Computed values

formula, space group, system, experiment, method, remark, result
orthorhombic Y₂AgZn₄Al₃, "C222, orthorhombic", "Co(Zn) (site 2 of 3), 1/12 substitution", -, HSE06, doubtful: it includes the strain energy of another functional's geometry, energy of substitution 0.87 eV
alpha-NiMoO₄, "C2/m, monoclinic", -, formation enthalpy = -251.3 kcal/mol (298 K), PBEsol, -, formation enthalpy -1.58 eV atom⁻¹
rock-salt KBr, Fm-3m, -, a = 6.57 Å (cubic), HSE06, -, length of lattice vector a 6.670 Å
orthorhombic YBiO₂Se, "Cmcm, orthorhombic", -, -, r²SCAN, -, formation enthalpy -2.21 eV atom⁻¹
monoclinic AgInTeSe, "P2₁, monoclinic", -, -, MS0, doubtful: it includes the strain energy of another functional's geometry, formation enthalpy -0.31 eV atom⁻¹
orthorhombic BaIn₂Te₄, "Cccm, orthorhombic", "Bi(Te) (site 1 of 2), 1/16 substitution", -, r2SCANh, -, computed maximum gap around the Fermi energy 1.083 eV; computed energy gap between occupied and unoccupied states 1.083 eV; net spin magnetisation per cell 1 μ_B; maximum local spin moment 0.410 μ_B
Ti2CrAg, P4/mmm, -, -, PBEsol, -, formation enthalpy -0.04 eV atom⁻¹
tetragonal Mg₃Au₂In, "P4/mmm, tetragonal", "(1 0 1) surface, film thickness 9.4 Å", -, HSE06, -, computed band gap Eg 0.00 eV
tetragonal VPd₂Zn, "P4/mmm, tetragonal", "Pd(Zn) (q = 0), 32-atom supercell", -, HSE12, -, DOS near EF (about ±0.4 eV) 0.383 states/eV per atom
V3Mo2Ru, Cmmm, -, -, PET-MAD-S 1.6 (machine-learned potential), without LO-TO splitting, maximum zone-center phonon frequency (no LO-TO splitting) 301 cm⁻¹
tetragonal RhAu₄, "I4/m, tetragonal", -, -, PBEsol, -, formation enthalpy 0.10 eV atom⁻¹
trigonal Ta₃Cu₂Al₃, "P3m1, trigonal", "(112̄0) surface, film thickness 4.4 Å", -, PBEsol, -, surface formation energy 1.78 J m⁻²